Calculated properties

Crystal; Case; Theory; Remark; s-channel spin population in the atom's projector augmented-wave sphere [electrons]; p component of the local spin magnetization in the PAW sphere [electrons]
amorphous phase of InGaZnO4 (270 K/ps quench); "O atom (neighbours Ga at 1.88 Å (which has 4 O), Zn at 1.99 Å (4 O), Zn at 2.00 Å (4 O), In at 2.48 Å (5 O); 2.78 Å from the defect) at an O vacancy (charge +1; the missing O was bonded to 2 In and 2 Zn; nearest metals Zn at 1.8 Å, In at 2.0 Å, Zn at 2.1 Å, In at 2.4 Å and Ga at 3.4 Å)"; LAK on r²SCAN geometries; "a learned potential made the glass; it may ionize in a larger cell; this form is never the stable one in HSE06"; 0.009; 0.035